DFT results

DFT-r2SCAN gives ordered Cd0.5Zn0.5S0.5Se0.5 (P-4m2) (lattice parameters set to MgZnSSe values) a mean distance to the nearest neighbour of 2.405 Å and a mean distance from the Cd site to its 4 nearest neighbours of 2.540 Å.
DFT-PBEsol gives NiIn2 (I4/mcm) an energy of formation of -0.15 eV/atom.
DFT-PBEsol predicts that BaRhGe3 (I4mm) has a phonon-limited resistivity at 300 K of 24.4 μΩ cm.
GFN1-xTB (tight binding) gives GeSiC2 (P-6m2) (at 3 GPa) a volume of 16.0 Å³/atom.
GW (G₀W₀@r2SCAN) gives ZnAl2SiN4 (I-42m) a computed band gap of 4.90 eV.
DFT-r2SCAN gives Cu2CaSiS3Se (Cm) a density of 3.776 g/cm³, a mean distance to the nearest neighbour of 2.264 Å, a lattice constant a of 8.123 Å, a lattice constant b of 8.579 Å, a lattice constant c of 6.106 Å and a β of the conventional cell of 130.0 °.
DFT-r2SCAN gives ordered Hf0.25Ti0.75N (Pm-3m) an electron-phonon coupling constant λ of 0.894 and an electrons' mean free path at 300 K of 3.017 nm.
DFT-HSE06 gives LiC2S2 (C2/m) a density of 1.656 g/cm³, a mean distance to the nearest neighbour of 1.744 Å, a lattice constant a of 7.496 Å, a lattice constant b of 11.02 Å, a lattice constant c of 4.713 Å and a mean distance from the S site to its first shell of neighbours of 1.654 Å.